r²SCAN+rVV10 gives a 6-atom Sb cluster on α-cristobalite SiO2(101) with 4.9 single silanols per nm² (unreacted with the surface) (remark: this method missed its lab check; the flat form isn't level) an energy of the heaped or upright form less the flat-lying form of -1.96 eV.

r²SCAN+rVV10 gives a 3-atom Cu cluster on TiN(111) terminated by a complete F layer at the positions of the next N layer (not reacted with the substrate) (remark: this method missed its lab check; an idealized termination) an energy of the heaped or upright form less the flat-lying form of -0.40 eV.

HSE06+D3(BJ)//r²SCAN+rVV10 predicts that the Pd_4 cluster on α-Al₂O₃(0001) hydroxylated with 15.3 bridging OH per nm² (not reacted with the substrate) (remark: the same calculation in r2SCAN+rVV10 missed its lab check; may include a change of the surface itself; a much lower form may have been missed; the flat form may be barely stable, or a saddle) has an energy of the heaped or upright form less the flat-lying form of -2.32 eV.

HSE06+D3(BJ)//r²SCAN+rVV10 gives a 6-atom In cluster on a free monolayer of MoS2, with one top S in 16 missing (unreacted with the surface) (remark: the same calculation in r2SCAN+rVV10 missed its lab check; a larger cell may hold a lower, longer shape; the program warned about an electronic state; the flat form isn't level) an energy of the heaped or upright form less the flat-lying form of 0.25 eV.

r²SCAN+rVV10 predicts that a 5-atom Ti cluster on bare Si(100), with buckled dimers (p(2×2)) (unreacted with the surface) (remark: this method missed its lab check; an atom lies within the surface; a larger cell may hold a lower, longer shape; rests on an intact structure that is metastable against reacting with the surface; the flat form isn't level) has an energy of the heaped or upright form less the flat-lying form of 0.87 eV.